Simulation summary

| Crystal | Case | Functional | Remark | Arrhenius activation energy of molecular desorption at 250 °C [eV] | log10 k_des (k_des in s⁻¹) for desorption of the intact molecule at 150 °C | log10 k_des (k_des in s⁻¹) for desorption of the intact molecule at 250 °C | log10 k_des (k_des in s⁻¹) for desorption of the intact molecule at 350 °C |
|---|---|---|---|---|---|---|---|
| OH-terminated amorphous SiO2 (4.1 OH nm⁻²) | HfCl4 adsorbed on a full inhibitor layer of 1,3-diisopropylimidazol-2-ylidene (bound by IiPr + H* → C9H17N2*; 0.7 per nm²), 1.45 nm² cell | transition-state theory on ωB97M-V//r2SCAN+rVV10 | not checked against measurements; one patch of a glass that a learned potential made; the slab has a lower form; with estimated vibrations | 2.69 | -14.1 | -8.0 | -3.8 |